DFT results

Q: What does hybrid DFT (HSE06) give for neutral C at an interstitial site (C_i) in Mg3Y3IrZn2 (P31m) (27 atoms per supercell)?
A: The near-Fermi-level density of states (DOS, window half-width ≈ 0.4 eV) is 0.650 states/eV per atom.

Q: What does vdW-DF-cx give for MgY2F8(010) (C2/m) (10.5 Å thick film)?
A: The ionisation energy is 8.18 eV.

Task: estimate the hybrid DFT (HSE06) result for Ir4Pt4Cu3Ni3 (P1) (remark: doubtful: it includes the strain energy of another functional's geometry).
Answer: alloy formation enthalpy from the C2/m parent compounds Ir2Pt2Cu3 and Ir2Pt2Ni3 125.4 meV atom⁻¹

Q: What does DFT (r2SCAN) give for a neutral Y vacancy (VY) (site 2 of 2) in CaY2HfP4 (P2/m) (32 atoms per supercell)?
A: The mean radial shift ⟨Δr⟩ of the defect's first neighbours (negative if inward) is -0.037 angstrom and the maximum change in position of a host atom is 0.093 angstrom.